Relaxed structures from a DFT study of SiH3 adsorbed on Si-terminated Mo3Si(110) precovered with 3.0 CO per nm²

They can include metastable forms and reference structures, such as a clean host or a free molecule. Learned potentials proposed many of the starting structures, and made any amorphous part.

A slab (C4H3Mo48O4Si25), relaxed in rev-vdW-DF2 with the first 32 atoms held:
84
Lattice="11.9807 0 0 -3.9936 11.2955 0 0 0 22.5" pbc="T T F"
Si 5.99 0 6
Si 9.984 1.412 6
Si 1.997 2.824 6
Si 5.99 4.236 6
Si -1.997 5.648 6
Si 1.997 7.06 6
Si 5.99 8.472 6
Si -1.997 9.884 6
Mo 0.499 0.706 6.865
Mo 3.494 0.706 6.865
Mo -0.499 3.53 6.865
Mo 8.486 3.53 6.865
Mo 4.493 6.354 6.865
Mo 7.488 6.354 6.865
Mo 0.499 9.178 6.865
Mo 3.494 9.178 6.865
Mo 7.987 0.706 7.729
Mo 5.99 2.118 7.729
Mo 3.994 3.53 7.729
Mo 1.997 4.942 7.729
Mo 0 6.354 7.729
Mo -1.997 7.766 7.729
Mo 7.987 9.178 7.729
Mo 5.99 10.589 7.729
Mo 1.498 2.118 8.594
Mo 10.483 2.118 8.594
Mo 6.489 4.942 8.594
Mo 9.485 4.942 8.594
Mo 2.496 7.766 8.594
Mo 5.491 7.766 8.594
Mo -1.498 10.589 8.594
Mo 1.498 10.589 8.594
Si -0.003 0.005 9.426
Si 3.99 1.41 9.44
Si 7.981 2.828 9.432
Si 0.005 4.236 9.422
Si 3.998 5.646 9.434
Si 7.988 7.053 9.427
Si 0.001 8.453 9.415
Si 3.985 9.895 9.427
Mo 9.386 0.656 10.313
Mo 6.527 0.786 10.324
Mo 5.436 3.458 10.32
Mo 2.553 3.598 10.321
Mo 1.468 6.265 10.336
Mo -2.532 9.071 10.311
Mo 6.515 9.29 10.313
Mo -1.418 6.412 10.354
Mo 1.987 0.683 11.145
Mo -0.011 2.102 11.15
Mo 9.991 3.539 11.136
Mo 7.98 4.946 11.139
Mo 5.995 6.375 11.149
Mo 4.007 7.787 11.129
Mo -0.015 10.568 11.146
Mo 1.989 9.169 11.151
Mo 8.4 7.694 12.068
Mo 7.553 10.675 12.072
Mo 7.587 2.276 12.239
Mo 0.405 4.775 12.196
Mo -0.37 7.92 12.232
Mo 4.389 1.97 12.252
Mo 3.591 5.077 12.261
Mo 4.388 10.46 12.264
Si 6.028 0.061 12.662
Si 9.937 1.324 12.665
Si 2.04 2.878 12.661
Si 5.936 4.176 12.663
Si 9.926 5.691 12.72
Si 2.009 7.009 12.685
Si 6.038 8.537 12.689
Si -2.058 9.818 12.693
H 0.546 4.728 13.999
H -0.594 8.006 14.008
Si -0.201 6.285 14.118
C 4.4 1.958 14.274
C 7.607 2.284 14.262
C 3.496 5.049 14.276
C 4.485 10.457 14.286
O 4.388 1.938 15.43
O 7.631 2.31 15.418
O 3.442 5.047 15.432
O 4.514 10.44 15.442
H -0.123 6.303 15.6

A slab (C4H3Mo48O4Si25), relaxed in rev-vdW-DF2 with the first 32 atoms held:
84
Lattice="11.9807 0 0 -3.9936 11.2955 0 0 0 22.5" pbc="T T F"
Si 5.99 0 6
Si 9.984 1.412 6
Si 1.997 2.824 6
Si 5.99 4.236 6
Si -1.997 5.648 6
Si 1.997 7.06 6
Si 5.99 8.472 6
Si -1.997 9.884 6
Mo 0.499 0.706 6.865
Mo 3.494 0.706 6.865
Mo -0.499 3.53 6.865
Mo 8.486 3.53 6.865
Mo 4.493 6.354 6.865
Mo 7.488 6.354 6.865
Mo 0.499 9.178 6.865
Mo 3.494 9.178 6.865
Mo 7.987 0.706 7.729
Mo 5.99 2.118 7.729
Mo 3.994 3.53 7.729
Mo 1.997 4.942 7.729
Mo 0 6.354 7.729
Mo -1.997 7.766 7.729
Mo 7.987 9.178 7.729
Mo 5.99 10.589 7.729
Mo 1.498 2.118 8.594
Mo 10.483 2.118 8.594
Mo 6.489 4.942 8.594
Mo 9.485 4.942 8.594
Mo 2.496 7.766 8.594
Mo 5.491 7.766 8.594
Mo -1.498 10.589 8.594
Mo 1.498 10.589 8.594
Si -0.002 0.007 9.427
Si 3.998 1.419 9.425
Si 7.983 2.829 9.424
Si 0.003 4.236 9.433
Si 3.996 5.636 9.418
Si 7.987 7.064 9.435
Si 0.007 8.472 9.417
Si 3.993 9.888 9.433
Mo 9.39 0.652 10.314
Mo 6.537 0.783 10.321
Mo 5.453 3.454 10.345
Mo 1.476 6.247 10.312
Mo -1.438 6.43 10.323
Mo -2.559 9.091 10.311
Mo 6.538 9.258 10.323
Mo 2.543 3.599 10.352
Mo 1.999 0.709 11.139
Mo -0.019 2.113 11.145
Mo 9.982 3.536 11.142
Mo 8.002 4.962 11.142
Mo 3.996 7.766 11.141
Mo 2.001 9.17 11.143
Mo -0.005 10.582 11.138
Mo 5.991 6.351 11.153
Mo -0.411 7.889 12.029
Mo 7.567 10.712 12.037
Mo 4.393 1.947 12.199
Mo 7.586 2.254 12.246
Mo 3.606 5.106 12.211
Mo 0.39 4.833 12.266
Mo 8.411 7.66 12.3
Mo 4.41 10.447 12.268
Si 6.043 0.057 12.666
Si 9.938 1.325 12.673
Si 1.969 2.871 12.714
Si 6.003 4.192 12.702
Si -1.97 5.704 12.684
Si 1.932 6.997 12.669
Si 6.033 8.512 12.673
Si -2.051 9.817 12.664
H 4.568 1.887 13.992
H 3.422 5.199 13.996
Si 3.936 3.512 14.106
C 7.544 2.196 14.263
C 0.417 5.007 14.279
C 8.505 7.797 14.32
C 4.548 10.424 14.289
O 7.514 2.18 15.42
O 0.446 5.067 15.435
O 4.595 10.399 15.444
O 8.54 7.848 15.474
H 3.971 3.52 15.589

A slab (C4H3Mo48O4Si25), relaxed in rev-vdW-DF2 with the first 32 atoms held:
84
Lattice="11.9807 0 0 -3.9936 11.2955 0 0 0 22.5" pbc="T T F"
Si 5.99 0 6
Si 9.984 1.412 6
Si 1.997 2.824 6
Si 5.99 4.236 6
Si -1.997 5.648 6
Si 1.997 7.06 6
Si 5.99 8.472 6
Si -1.997 9.884 6
Mo 0.499 0.706 6.865
Mo 3.494 0.706 6.865
Mo -0.499 3.53 6.865
Mo 8.486 3.53 6.865
Mo 4.493 6.354 6.865
Mo 7.488 6.354 6.865
Mo 0.499 9.178 6.865
Mo 3.494 9.178 6.865
Mo 7.987 0.706 7.729
Mo 5.99 2.118 7.729
Mo 3.994 3.53 7.729
Mo 1.997 4.942 7.729
Mo 0 6.354 7.729
Mo -1.997 7.766 7.729
Mo 7.987 9.178 7.729
Mo 5.99 10.589 7.729
Mo 1.498 2.118 8.594
Mo 10.483 2.118 8.594
Mo 6.489 4.942 8.594
Mo 9.485 4.942 8.594
Mo 2.496 7.766 8.594
Mo 5.491 7.766 8.594
Mo -1.498 10.589 8.594
Mo 1.498 10.589 8.594
Si 0.006 -0.001 9.434
Si 3.99 1.424 9.418
Si 7.977 2.829 9.423
Si 0 4.234 9.434
Si 3.989 5.643 9.428
Si 7.997 7.057 9.432
Si 0.007 8.469 9.426
Si 3.99 9.883 9.424
Mo 9.393 0.64 10.315
Mo 6.511 0.816 10.311
Mo 2.531 3.608 10.347
Mo 1.445 6.281 10.321
Mo -1.434 6.42 10.322
Mo -2.514 9.07 10.314
Mo 6.582 9.239 10.314
Mo 5.44 3.464 10.351
Mo -0.025 2.099 11.143
Mo 9.973 3.52 11.14
Mo 7.997 4.948 11.147
Mo 5.992 6.352 11.145
Mo 4.009 7.781 11.148
Mo 2.007 9.194 11.141
Mo 0.002 10.593 11.137
Mo 1.995 0.705 11.151
Mo 4.434 10.494 12.07
Mo 7.541 10.678 12.079
Mo 4.378 1.949 12.203
Mo 3.594 5.11 12.211
Mo -0.385 7.924 12.231
Mo 7.585 2.245 12.255
Mo 0.395 4.814 12.256
Mo 8.397 7.627 12.263
Si 6.06 0.067 12.669
Si 9.947 1.337 12.689
Si 1.976 2.869 12.703
Si 6.006 4.195 12.716
Si -1.947 5.713 12.672
Si 1.958 7.005 12.66
Si 6.029 8.543 12.683
Si -2.071 9.821 12.662
H 4.564 1.867 13.991
H 3.418 5.178 14
Si 4.022 3.535 14.106
C 7.58 2.092 14.27
C 0.454 4.891 14.27
C 8.35 7.743 14.284
C -0.4 7.992 14.255
O 7.567 2.04 15.427
O 0.494 4.915 15.427
O 8.32 7.779 15.439
O -0.389 8.046 15.409
H 4.002 3.526 15.589

A slab (C4H3Mo48O4Si25), relaxed in rev-vdW-DF2 with the first 32 atoms held:
84
Lattice="11.9807 0 0 -3.9936 11.2955 0 0 0 22.5" pbc="T T F"
Si 5.99 0 6
Si 9.984 1.412 6
Si 1.997 2.824 6
Si 5.99 4.236 6
Si -1.997 5.648 6
Si 1.997 7.06 6
Si 5.99 8.472 6
Si -1.997 9.884 6
Mo 0.499 0.706 6.865
Mo 3.494 0.706 6.865
Mo -0.499 3.53 6.865
Mo 8.486 3.53 6.865
Mo 4.493 6.354 6.865
Mo 7.488 6.354 6.865
Mo 0.499 9.178 6.865
Mo 3.494 9.178 6.865
Mo 7.987 0.706 7.729
Mo 5.99 2.118 7.729
Mo 3.994 3.53 7.729
Mo 1.997 4.942 7.729
Mo 0 6.354 7.729
Mo -1.997 7.766 7.729
Mo 7.987 9.178 7.729
Mo 5.99 10.589 7.729
Mo 1.498 2.118 8.594
Mo 10.483 2.118 8.594
Mo 6.489 4.942 8.594
Mo 9.485 4.942 8.594
Mo 2.496 7.766 8.594
Mo 5.491 7.766 8.594
Mo -1.498 10.589 8.594
Mo 1.498 10.589 8.594
Si 0 0 9.433
Si 3.996 1.413 9.423
Si 7.986 2.828 9.425
Si 0 4.229 9.429
Si 3.986 5.632 9.425
Si 7.982 7.067 9.427
Si 0.003 8.469 9.426
Si 3.993 9.884 9.437
Mo 9.391 0.652 10.314
Mo 6.542 0.781 10.319
Mo 5.456 3.445 10.333
Mo 1.438 6.275 10.318
Mo -1.473 6.458 10.311
Mo -2.521 9.08 10.314
Mo 6.541 9.257 10.324
Mo 2.571 3.585 10.359
Mo 2.003 0.699 11.137
Mo -0.019 2.104 11.136
Mo 9.981 3.544 11.143
Mo 7.995 4.963 11.132
Mo 5.982 6.346 11.148
Mo 3.986 7.758 11.15
Mo 1.998 9.175 11.146
Mo 0.001 10.577 11.148
Mo 0.395 4.833 12.032
Mo 7.574 10.711 12.039
Mo 4.404 1.956 12.19
Mo 7.585 2.264 12.243
Mo 3.602 5.088 12.25
Mo 8.379 7.649 12.265
Mo -0.396 7.886 12.261
Mo 4.414 10.457 12.277
Si 6.046 0.06 12.671
Si 9.939 1.324 12.67
Si 1.929 2.851 12.716
Si 5.991 4.189 12.683
Si -1.94 5.726 12.675
Si 1.964 7.004 12.678
Si 6.015 8.512 12.668
Si -2.064 9.815 12.672
H 4.551 1.903 13.994
H 3.386 5.163 14.025
Si 3.766 3.437 14.123
C 7.546 2.244 14.262
C 8.359 7.74 14.288
C -0.374 7.801 14.285
C 4.546 10.465 14.298
O 7.525 2.248 15.419
O -0.353 7.78 15.441
O 8.342 7.762 15.444
O 4.591 10.457 15.453
H 3.842 3.45 15.605

A slab (C4Mo48O4Si24), relaxed in rev-vdW-DF2 with the first 32 atoms held:
80
Lattice="11.9807 0 0 -3.9936 11.2955 0 0 0 22.5" pbc="T T F"
Si 5.99 0 6
Si 9.984 1.412 6
Si 1.997 2.824 6
Si 5.99 4.236 6
Si -1.997 5.648 6
Si 1.997 7.06 6
Si 5.99 8.472 6
Si -1.997 9.884 6
Mo 0.499 0.706 6.865
Mo 3.494 0.706 6.865
Mo -0.499 3.53 6.865
Mo 8.486 3.53 6.865
Mo 4.493 6.354 6.865
Mo 7.488 6.354 6.865
Mo 0.499 9.178 6.865
Mo 3.494 9.178 6.865
Mo 7.987 0.706 7.729
Mo 5.99 2.118 7.729
Mo 3.994 3.53 7.729
Mo 1.997 4.942 7.729
Mo 0 6.354 7.729
Mo -1.997 7.766 7.729
Mo 7.987 9.178 7.729
Mo 5.99 10.589 7.729
Mo 1.498 2.118 8.594
Mo 10.483 2.118 8.594
Mo 6.489 4.942 8.594
Mo 9.485 4.942 8.594
Mo 2.496 7.766 8.594
Mo 5.491 7.766 8.594
Mo -1.498 10.589 8.594
Mo 1.498 10.589 8.594
Si 0.002 0.011 9.432
Si 3.993 1.407 9.436
Si 7.99 2.826 9.427
Si -0.007 4.24 9.435
Si 4.003 5.652 9.43
Si 7.986 7.061 9.441
Si 0.005 8.481 9.422
Si 3.998 9.879 9.435
Mo 9.402 0.649 10.313
Mo 6.578 0.761 10.312
Mo 5.461 3.424 10.319
Mo 2.531 3.63 10.315
Mo 1.435 6.267 10.305
Mo -1.449 6.432 10.325
Mo -2.557 9.095 10.309
Mo 6.539 9.256 10.323
Mo 2.002 0.719 11.147
Mo 3.989 7.753 11.15
Mo 2.002 9.172 11.148
Mo 0.005 10.597 11.148
Mo -0.002 2.133 11.152
Mo 9.983 3.535 11.155
Mo 7.988 4.943 11.153
Mo 5.994 6.344 11.158
Mo -0.42 7.88 12.03
Mo 7.565 10.706 12.039
Mo 4.426 2.031 12.074
Mo 3.559 5.014 12.079
Mo 7.582 2.25 12.254
Mo 0.404 4.831 12.279
Mo 8.413 7.659 12.3
Mo 4.411 10.447 12.254
Si 6.038 0.087 12.666
Si 9.946 1.327 12.672
Si 2.05 2.888 12.687
Si 5.937 4.181 12.686
Si -1.969 5.702 12.687
Si 1.942 6.977 12.664
Si 6.034 8.512 12.677
Si -2.05 9.817 12.66
C 7.523 2.271 14.279
C 0.484 4.903 14.305
C 8.506 7.775 14.321
C 4.473 10.442 14.28
O 7.514 2.297 15.434
O 4.482 10.426 15.436
O 0.515 4.919 15.46
O 8.542 7.818 15.475
